Computed values

Sn interstitial in a-Ta$_{3}$N$_{5}$, Fermi level in the centre of the gap / DD-PBE0 on r2SCAN geometries (remark: not checked against measurements; a learned potential made the glass) / q of the most stable charge state 4 e
amorphous multicomponent oxide with In, Ga and Zn cations in a mole ratio of 2:3:1, Ga atom (bonded to 4 O; 3.97 Å from the defect) at interstitial H (charge -1; as H on metal; nearest metals Zn at 1.6 Å, Zn at 1.8 Å, In at 2.6 Å, Ga at 3.1 Å and Ga at 3.4 Å) / LAK on r2SCAN geometries (remark: such values missed their lab check; a learned potential made the glass; usually not the lowest form at this charge; includes a lasting rearrangement of the glass) / NQCC C_Q for Ga-71 13.8 MHz
InGaZnO4 (space group P2/m), Li on Zn's site next to interstitial F, Ga and Zn ordered in rows, charge -1, spin 1/2, about C1 symmetry, nucleus: Li with 1 F at 1.80 Å and 3 O at 1.96 to 2.00 Å, part of the defect, 2.68 Å from the atom with the most spin / DD-PBE0 on HSE06 geometries / ⁷Li isotropic hyperfine coupling constant -0.80 MHz / anisotropic ⁷Li hyperfine constant b (A∥ = a + 2b) 1.23 MHz / quadrupole coupling constant χ(⁷Li) -0.20 MHz / Voronoi spin population of the atom -0.001 electrons
gaseous Ru(CH3)2Cl2 / ωB97M-V//ωB97X-D3(BJ) / multiplicity of the most stable spin state 3
transition state 1 of the Ge(OH)$_{3}$-OGe(OH)$_{3}$ + OH⁻ reaction in water (Ge–O scission, cluster model of GeO$_{2}$), no further explicit waters, etchant at 1 mol/L, associative path; at this point: Ge-O forms and H transfer / B3LYP-D4/C-PCM / Ge–O distance to the leaving group 1.794 Å / magnitude of the imaginary wavenumber 231 cm⁻¹ / length of the partially formed Ge-O bond 2.153 Å / angle of the bond being formed to the leaving-group bond 87 degrees
rhombohedral lanthanum aluminium oxide (space group R-3c), substitutional Mg impurity at the Al site, M$_{tot}$ = 1 μ_B at q = 0, M$_{tot}$ = 0 μ_B at q = -1 / DFT-HSE06 (remark: such values missed their lab check) / effective phonon energy ħΩ in charge state 0, along the 0/-1 configuration coordinate 26 meV / Franck–Condon relaxation energy in charge state -1 after a vertical transition from charge state 0 1.26 eV / electron–phonon coupling strength (Huang–Rhys factor) in charge state -1, from the geometry of charge state 0 31 / effective phonon energy ħΩ in charge state -1, along the 0/-1 configuration coordinate 34 meV / 0 K emission peak width (FWHM) for capture of a CBM electron by the 0 charge state 0.61 eV
MgZnO$_{2}$ (Pmc2₁) with 12.5% W substitution for Mg (2.6×10²¹ cm⁻³), long-range-ordered alloy, regularly spaced neutral dopants, constrained to the pristine r2SCAN cell, no SO coupling / HSE06 on r2SCAN geometries (remark: not checked against measurements; the host is distorted throughout the cell) / lowest min.-spin W d-level centroid in the CB, E − E$_{VBM}$ 6.18 eV / bottom of the lowest-lying minority-spin tungsten d band in the conduction band above the valence-band edge 4.96 eV / upper edge of the lowest minority-spin W d band in the conduction band, above the VBM 7.10 eV / occupancy of the lowest W d level in the conduction band, minority spin 0.0 % / localization on W of the lowest minority-spin W d level in the CB 54 %
clean w-ZnO(10-10), reaction N2H4 → NHNH2* + H* (dissociative adsorption), A = 1.34 nm² per surface cell / transition-state theory on RPBE//r2SCAN+rVV10 (remark: r2SCAN+rVV10 missed its lab check on barriers; a lower path may exist) / log10 of the rate coefficient in s⁻¹ for crossing the barrier out of the adsorbed state at 100 °C 5.9 / log10 of the rate coefficient in s⁻¹ for crossing the barrier out of the adsorbed state at 200 °C 7.5 / log10 of the rate coefficient in s⁻¹ for crossing the barrier out of the adsorbed state at 300 °C 8.5 / log10 of the rate coefficient in s⁻¹ for crossing the barrier out of the adsorbed state at 400 °C 9.2
gaseous Zr(OMe)4(NHMe2), name: (dimethylamine)tetramethoxozirconium / G0W0@ωB97X-D3(BJ)//ωB97X-D3(BJ) (remark: not checked against measurements) / vertical ionization energy from occupied level 13 (counted from the HOMO, degenerate levels as one) 16.1 eV / vertical ionization energy from occupied level 14 (counted from the HOMO, degenerate levels as one) 17.2 eV / vertical ionization energy from occupied level 15 (counted from the HOMO, degenerate levels as one) 21.3 eV / vertical ionization energy from occupied level 16 (counted from the HOMO, degenerate levels as one) 21.3 eV / vertical ionization energy from occupied level 17 (counted from the HOMO, degenerate levels as one) 23.2 eV / vertical ionization energy from occupied level 18 (counted from the HOMO, degenerate levels as one) 28.8 eV
ferroelectric Pca21-phase Hf$_{0.5}$Zr$_{0.5}$O$_{2}$ with uncompensated V_O (3.12% of O sites), Hf$_{16}$Zr$_{16}$O$_{62}$ SQS (one configuration), (001) film, in-plane strain -2% biaxial, single domain, long axis labelled 1, polarization axis labelled 3 with its sense taken from the fluorite parent / DFT-PBEsol (remark: not checked against measurements) / elastic stiffness C$_{11}$ 429 GPa / elastic stiffness C$_{22}$ 377 GPa / elastic stiffness C$_{33}$ 374 GPa / elastic stiffness C$_{23}$ 139 GPa / elastic stiffness C$_{13}$ 138 GPa / elastic stiffness C$_{12}$ 196 GPa
amorphous In-Ga oxide (In:Ga = 2:1), Ga atom (bonded to 4 O; 2.83 Å from the defect) at interstitial H (charge +1; as a hydroxyl; nearest metals Ga at 2.4 Å, In at 2.6 Å, Ga at 2.8 Å, Ga at 2.9 Å and In at 3.0 Å) / DFT-r2SCAN (remark: such values missed their lab check; a learned potential made the glass) / NQCC C_Q for Ga-71 -15.7 MHz / electric-field-gradient (EFG) asymmetry η 0.51
Pd at the Σ5 (310)[001] symmetric tilt grain boundary in fcc Ir, substituting for Ir 2.9 Å from the boundary plane, one solute atom per 0.94 nm² / DFT-r2SCAN (remark: this method missed its lab check) / solute segregation energy, referenced to a substitutional site in bulk Ir (negative values favour segregation) -0.07 eV